DFT results

## C2H6N4Se2 in P2_1/c, #14
r²SCAN+rVV10 results
volume: 11.2 Å³/atom

## Ag2Sb2MnSe6 in C2, #5, C2 chemical order, 67% hetero-pairs
PBEsol results
volume: 22.8 Å³/atom

## Mo3Hg in Pm-3n, #223
MS-B86bl results
volume: 16.3 Å³/atom

## IrAuF6 in R-3, #148
LDA results
remark: doubtful
volume: 12.6 Å³/atom

## BaNi2Si in Pmmn, #59
r2SCAN results
volume: 19.7 Å³/atom

## Ga3Al4P6N in R3m
r2SCAN results
volume: 19.1 Å³/atom

## Cs2Rh2NiS4 in Cmme, #67
r2SCAN results
volume: 25.4 Å³/atom

## BiSF in P6_3mc, #186
PET-MAD-S 1.6+D3(BJ) (machine-learned potential) results
volume: 21.4 Å³/atom

## MgHg3Se3Te in P3m1, #156, -3% equibiaxial strain in (11-20)
r2SCAN results
volume: 29.5 Å³/atom

## AgInSn in P4mm, #99, 4 GPa
r2SCAN results
volume: 21.8 Å³/atom

## Fe2Si8As3P5 in P1, #1, P1 chemical order, 53% hetero-pairs
PET-OMat-S (machine-learned potential) results
volume: 16.9 Å³/atom

## Zr4TiTaN6 in Amm2, -1% biaxial strain in the (100) plane
r2SCAN results
volume: 11.2 Å³/atom

## CsKH2Br4 in I422, #97
TPSSh results
volume: 34.0 Å³/atom

## Zr3Ga4 in Immm, #71
r2SCAN results
volume: 18.6 Å³/atom

## ordered Zn0.5Cd0.5O2 in P2_1/c, #14
BLYP results
volume: 12.0 Å³/atom

## CoPtNi3Al3 in P4mm, #99
LDA results
volume: 11.5 Å³/atom

## Ti4GaSiC2 in P-6m2
PET-OMat-S (machine-learned potential) results
volume: 13.4 Å³/atom

## Pd4Cu3Sn2 in C2/m, #12
PET-OMat-S (machine-learned potential) results
volume: 15.4 Å³/atom

## Mn2Fe3In3 in Pmmm, #47
MACE-MPA-0 (machine-learned potential) results
volume: 15.7 Å³/atom

## Sr2HfPtO6 in C2/m, #12, 20 GPa
r2SCAN results
volume: 11.8 Å³/atom

## Ac2S2Te in P-3m1, #164
r2SCAN results
volume: 33.6 Å³/atom

## CrPt5 in Pm, #6
PBEsol results
volume: 14.7 Å³/atom

## In4Ga3P6Sb in R3m
PBEsol results
volume: 24.3 Å³/atom

## Hf2TiRu in P4/mmm, #123, +1.5% equibiaxial strain in (001)
MACE-MPA-0 (machine-learned potential) results
volume: 18.7 Å³/atom

## CrAu6In in P4/mmm, spins alternating (001) planes
r2SCAN results
volume: 17.8 Å³/atom

## ordered SrS0.8Se0.2 in C2/m, #12
r2SCAN results
volume: 28.3 Å³/atom

## Cs4Au2PBi in Amm2, #38
optB88-vdW results
volume: 39.1 Å³/atom

## Au9CuNi2 in Cmmm
r2SCAN results
volume: 15.8 Å³/atom

## SnS2 in Fd-3m, #227
PBEsol+D3(BJ) results
volume: 22.4 Å³/atom

## CaPt3Si2 in P6/mmm, #191
PBEsol results
volume: 16.7 Å³/atom

## YScNb3C4 in Cm, -1.2% biaxial strain in the (001) plane
HSE06 results
volume: 13.1 Å³/atom

## Cu2ZnSnSSe3 in P1, -1% uniaxial strain along [001]
PBEsol results
volume: 21.8 Å³/atom